Simulation summary

| Compound | Symmetry | System | Theory | Remark | Result | experiment |
|---|---|---|---|---|---|---|
| Hf4ZnGa | P4/mcc | (101) facet, 4.0 Å film | HSE03 | - | DOS near E_F (about ±0.2 eV) 0.889 states/eV per atom | - |
| ZnV2O4 | R3m | neutral O vacancy (site 4 of 4), 28-atom cell | PBEsol | doubtful: the cell isn't fully relaxed | DOS near E_F (about ±0.4 eV) 0.559 states/eV per atom; spin polarisation of the electronic states near the Fermi level 76.96 %; total spin moment m_s of the cell 16 Bohr magnetons; largest atomic spin magnetic moment 1.609 Bohr magnetons | - |
| low quartz (silicon(IV) oxide) | - | neutral copper interstitial, 27-atom cell | r2SCAN+D4 | - | calculated widest DOS gap near the Fermi level E_F 1.578 eV; calculated gap between the highest occupied and lowest unoccupied levels 0.680 eV | undoped SiO2 (quartz, P3121): band gap = 9.0 eV (approximate) |
| GdVO4 | I41/amd | Sc substituting for Gd, 1 in 6 | r2SCAN | - | calculated widest DOS gap near the Fermi level E_F 3.238 eV; calculated gap between the highest occupied and lowest unoccupied levels 3.238 eV | - |
| In3Te4 | R-3m | zinc on the indium site (site 1 of 2), 1 in 12 | rVV10 | doubtful | DOS near E_F (about ±0.4 eV) 0.345 states/eV per atom | - |
| ZrRhAu | I4mm | (110) facet, 12.1 Å film | MGGAC | - | DOS near E_F (about ±0.2 eV) 0.597 states/eV per atom | - |
| Mg2Au3Ag4 | C2/m | (100) facet, 8.7 Å film | PBEsol | - | WF 4.07 eV | - |
| cementite-type Cr3C | - | (001) facet, 6.7 Å film | r2SCAN | - | WF 4.53 eV | - |
| dimagnesium titanate (Mg2TiO4) | P4122 | - | vdW-DF | - | calculated widest DOS gap near the Fermi level E_F 3.624 eV; calculated gap between the highest occupied and lowest unoccupied levels 3.624 eV | - |
| BaPd2Al5 | Immm | - | HSE06 | - | DOS near E_F (about ±0.4 eV) 0.285 states/eV per atom | - |
| Al6P5Sb | C2 | (100) facet, 11.8 Å film | PBEsol | - | valence band maximum below the vacuum level 5.32 eV | - |
| NiBi2O6 | P42/mnm | chlorine on the oxygen site (next to 1 Ni), 1 in 24 | r2SCAN | - | DOS near E_F (about ±0.4 eV) 0.091 states/eV per atom; spin polarisation of the electronic states near the Fermi level -18.97 %; total spin moment m_s of the cell 7.961 Bohr magnetons; largest atomic spin magnetic moment 1.661 Bohr magnetons | - |
| SnGe3O8 | C2 | Bi substituting for Ge (site 2 of 2), 1 in 6 | r2SCAN+D3(BJ)-ATM | - | total spin moment m_s of the cell 1 Bohr magnetons; largest atomic spin magnetic moment 0.279 Bohr magnetons | - |
| YTi2Co2 | I4/mmm | (100) facet, 8.2 Å film | BEEF-vdW | - | WF 3.86 eV | - |
| Ge3N4 | I41/amd | Mo substituting for Ge (6-fold site), 1 in 12 | r2SCAN | - | total spin moment m_s of the cell 2 Bohr magnetons | - |
| ScHf2NbO8 | I-4 | neutral Hf vacancy (4-fold site), 24-atom cell, from the pure elements | HSE06 | doubtful: it includes the strain energy of another functional's geometry | formation energy 16.87 eV | - |